{"formula": "ZrHf5N6 (100)", "sg": "C2/m, no. 12", "case": "4.8-Å-thick slab", "xc": "PBEsol", "density of states within about 0.2 eV of the Fermi level [states/eV per atom]": 0.661}